Simulation summary

Ag3VO4 (#44) / DFT-LDA / formation energy -1.06 eV/atom
SrMgAsI (#166) / PET-OMat-S+D3(BJ) (machine-learned potential) / formation energy -1.35 eV/atom
Cs2K2OAt2 (#139) / DFT-LDA / formation energy -1.46 eV/atom
Cs2PdSe2 (#71) / HSE / formation energy -1.04 eV/atom
NbWGe2Si2 (C2/m) / HSE / formation energy -0.26 eV/atom
Au2AgCuIn2 (#115) / SevenNet-l3i5 (machine-learned potential) / formation energy -0.03 eV/atom
BaGeSb (#187) / r²SCAN / formation energy -0.66 eV/atom
ordered Mg0.5Zn0.5S0.625Se0.375 (#156) / GGA-PBEsol / formation energy -1.03 eV/atom
InB3P2Sb2 (#156) / GGA-PBEsol / formation energy 0.26 eV/atom
BaNbNO2 (#99) / GGA-PBEsol / formation energy -2.36 eV/atom
BaHfP2 (#166) / RPA@r²SCAN / formation energy -1.25 eV/atom
TaNb2AsSb2 (#44) / HSE / formation energy -0.38 eV/atom
Y2InTaO7 (#40) / MACE-MPA-0 (machine-learned potential) / formation energy -3.09 eV/atom
HfZr2O6 (#8) / DFT-LDA (remark: doubtful: it includes the strain energy of another functional's geometry) / formation energy -3.77 eV/atom
SnHg2TeSSe (#4) / r²SCAN / formation energy -0.23 eV/atom
Sc3Pb2 (#166) / DFT-LDA / formation energy -0.30 eV/atom
La2Te2S (#166) / vdW-DF-C09 / formation energy -1.68 eV/atom
Hf3Ti3Mo2WCu3 (#44) / PET-MAD-S 1.6 (machine-learned potential) / formation energy -0.06 eV/atom
ScTiB4 (P6/mmm), 1 + 1 superlattice / AM05 / formation energy -1.00 eV/atom
PtAg2Cu3 (#187) / MACE-MPA-0 (machine-learned potential) / formation energy 0.04 eV/atom
SrNbO3 (#140) / AM05 (remark: doubtful: it includes the strain energy of another functional's geometry) / formation energy -3.05 eV/atom
LiBa2AgBr6 (#146) / mBEEF (remark: doubtful: it includes the strain energy of another functional's geometry) / formation energy -1.97 eV/atom
TaRh2Al3 (#99) / GGA-PBEsol / formation energy -0.67 eV/atom
AuInS2 (I-42d) / PET-OMAD-S (machine-learned potential) / formation energy -0.28 eV/atom